{"compound": "AgAl2CuS3Te", "space_group": "No. 1", "method": "r2SCAN", "K0 [GPa]": 68}
{"compound": "Ni4Cu", "space_group": "I4/m", "system": "(110) surface, 11.7 Å film", "method": "HSE12s", "remark": "doubtful: it includes the strain energy of another functional's geometry", "surface energy γ [J m-2]": 0.43}